B3 BeSe / HSE06 / calculated band gap: 3.49 eV; vs lab value: band gap = 4.0 eV
MgYZn (P-62m) / vdW-DF-cx / N(E) within ~0.2 eV of E_F: 0.800 states/eV per atom
rhombohedral calcium lanthanum hafnium oxide (CaLa2HfO6) (R3, rhombohedral), vanadium at the Hf position, 1/4 substitution / PBEsol / calculated energy gap between occupied and unoccupied states: 0.150 eV
orthorhombic intermetallic Mg2Pd8Zn (Cmmm, orthorhombic), Li_Mg, 1/6 substitution / PET-OMat-S (machine-learned potential) / substitution energy: 0.92 eV
cubic intermetallic Li2MgIr (P-43m, cubic), Cd_Mg (next to 4 Ir, 4 Li and 6 Mg), 1/8 substitution / PBEsol / N(E) within ~0.4 eV of E_F: 0.336 states/eV per atom
orthorhombic magnesium antimonide (Mg5Sb) (Cmmm, orthorhombic), (100) surface plane, slab thickness = 11.1 Å / r2SCAN+D3(BJ) / surface energy γ: 0.80 J/m^2
tetragonal intermetallic Ti3Pd4 (I4/mmm, tetragonal) / MEAM (force field) (remark: without LO-TO splitting) / highest phonon wavenumber at q = 0 (without LO–TO splitting): 265 cm^-1
monoclinic CsLi2H3O3 (P21/m, monoclinic), P_O (site 2 of 3), P doping level: 4.17% / DD-RSH-CAM (remark: doubtful) / calculated largest energy gap near the Fermi level: 3.985 eV
tetragonal intermetallic TiRhPtAu (I-4m2, tetragonal), (100) surface plane, slab thickness = 7.9 Å / r2SCAN+SOC / E_vac − E_F: 4.61 eV
tetragonal ordered ZrCuSiAs0.5P0.5 (P4mm, tetragonal), V_As[0], 32-atom host supercell / HSE06 / N(E) within ~0.4 eV of E_F: 0.191 states/eV per atom
trigonal intermetallic Co2Ni3Cu (P-3m1, trigonal) / r2SCAN+rVV10 (remark: doubtful: it includes the strain energy of another functional's geometry) / ΔE_f: 0.04 eV/atom
rhombohedral ordered Cd0.5Zn0.5S0.75Se0.25 (R3m, rhombohedral), (11-20) surface plane, slab thickness = 10.0 Å / HSE06 / calculated band gap: 2.68 eV
monoclinic In3AlN3P (Cm, monoclinic), (010) surface plane, slab thickness = 3.6 Å / HLE16 / E_vac − E_F: 4.97 eV
ordered GeS0.25Se0.75, B_Ge (site 3 of 4) in a sheet, 1/16 substitution / PBEsol (remark: doubtful) / net spin magnetisation per cell: 0.500 μ_B / maximum local spin moment: 0.076 μ_B
cubic intermetallic Ta4Co3Ru5Al4 (P-43m, cubic) / r2SCAN / mean atomic volume: 14.1 Å^3/atom
monoclinic ordered CdS0.75Te0.25 (Cm, monoclinic) / HSE06 / strong-absorption onset (α = 10 μm⁻¹): 3.388 eV / reflectance R at λ = 589 nm: 18.20 % / refractive index at 589 nm: 2.485 / extinction coefficient κ (λ = 589 nm): 0.084 / refractive index at 193 nm: 2.465 / extinction coefficient κ (λ = 193 nm): 1.708